Simulation summary

Q: What does DFT-r2SCAN give for Na2InRhSe4 (P2/m) (remark: doubtful)?
A: The hole mass (harmonic mean over directions) is 0.686 m_e.

Task: estimate the DFT (LDA) result for Ge6SnSe8 (R-3).
Answer: hole mass (harmonic mean over directions) 0.851 m_e

Task: estimate the LDA+U result for rhombohedral UO2Cl2 (R-3m, rhombohedral).
Answer: hole mass (harmonic mean over directions) 2.614 m_e

Q: What does rVV10 give for trigonal ordered In0.5Ga0.5S0.5Se0.5 (P3m1, trigonal) (remark: doubtful: the gap is so narrow that the bands may be inverted)?
A: The hole mass (harmonic mean over directions) is 0.236 m_e.

Q: What does optB88-vdW give for a sheet of monoclinic ZrPt2Se5Te (Cm, monoclinic) (3 ML)?
A: The hole mass (harmonic mean over directions) is 0.811 m_e.

Task: estimate the GAM result for triclinic Sb4O7 (P-1, triclinic).
Answer: hole mass (harmonic mean over directions) 1.802 m_e

Q: What does vdW-DF2 give for orthorhombic CrGaSe3 (Cmc21, orthorhombic)?
A: The hole mass (harmonic mean over directions) is 0.560 m_e and the largest spin moment on one atom is 2.983 μB.

Q: What does DFT-PBEsol give for Cs3KAg2SbAs (Pm)?
A: The hole mass (harmonic mean over directions) is 1.625 m_e, the shear modulus (Hill average) is 6.95 GPa, the Young's modulus (Hill average) is 18.39 GPa, the highest zone-centre vibration of the computed cell is 217.7 cm⁻¹, the energy of mixing from Cs3KAg2Sb2 and Cs3KAg2As2 in the Pm structure is -3.164 meV/atom and the Poisson's ratio (Hill average) is 0.324.

Q: What does rVV10 give for monoclinic ordered Hf0.8Zr0.2S0.8Se1.2 (Cm, monoclinic)?
A: The hole mass (harmonic mean over directions) is 0.354 m_e, the shear modulus (Hill average) is 23.38 GPa, the Young's modulus (Hill average) is 57.82 GPa and the Poisson's ratio (Hill average) is 0.237.

Task: estimate the r²SCAN+D3(BJ) result for a sheet of monoclinic Mo3S2Se4 (Cm, monoclinic) (2 ML).
Answer: hole mass (harmonic mean over directions) 1.203 m_e

Q: What does DFT-r2SCAN give for monoclinic HgAl4Sb4Te (Cm, monoclinic)?
A: The hole mass (harmonic mean over directions) is 0.209 m_e.

Task: estimate the vdW-DF2 result for tetragonal CaAg2SnS4 (I-42m, tetragonal).
Answer: hole mass (harmonic mean over directions) 0.546 m_e

Q: What does DFT-PBEsol give for Ba4N2HBr (R-3m)?
A: The hole mass (harmonic mean over directions) is 1.226 m_e, the shear modulus (Hill average) is 19.64 GPa, the Young's modulus (Hill average) is 50.49 GPa, the elastic constant C11 is 68.53 GPa and the elastic constant C12 is 27.07 GPa.

Q: What does HISS give for cubic Ti4NiPt3Ge4 (P-43m, cubic)?
A: The hole mass (harmonic mean over directions) is 0.574 m_e, the shear modulus (Hill average) is 81.60 GPa, the Young's modulus (Hill average) is 212.8 GPa, the highest zone-centre vibration of the computed cell is 316.0 cm⁻¹, the energy of mixing from TiPtGe and TiNiGe in the F-43m structure is 17.54 meV/atom and the Poisson's ratio (Hill average) is 0.304.

Task: estimate the DFT (LDA) result for a sheet of trigonal As2Se3 (P-3m1, trigonal) (3 ML).
Answer: hole mass (harmonic mean over directions) 0.342 m_e

Q: What does DFT (LDA) give for a sheet of Bi2STeI2 (Pm) (2 layers)?
A: The hole mass (harmonic mean over directions) is 0.723 m_e.